Simulation summary

1. BeAl2O4 (space group Pnma): r2SCAN (remark: of the electrons alone, at long wavelengths) refractive index 1.73, birefringence 0.00712; vs experimental value: refractive index = 1.748 (chrysoberyl, natural mineral), size of the birefringence = 0.009 (chrysoberyl, single crystal, at 589 nm)
2. wurtzite ZnO (space group No. 186): r2SCAN (remark: of the electrons alone, at long wavelengths) refractive index 2.08, birefringence 0.0160; vs experimental value: refractive index = 2.01 (approximate), size of the birefringence = 0.016 (zincite, at 589 nm, natural crystal, 99.63% ZnO)
3. 6H-B Ba3NiSb2O9, structure relaxed with r2SCAN+D4: PBEsol+U (remark: on the structure from r²SCAN+D4, of the electrons alone, at long wavelengths) refractive index 2.18, birefringence 0.0513
4. thortveitite-type Mn2P2O7 (space group No. 12): RPBE (remark: of the electrons alone, at long wavelengths) refractive index 1.83, birefringence 0.0494; vs experimental value: refractive index = 1.695 (at 589 nm)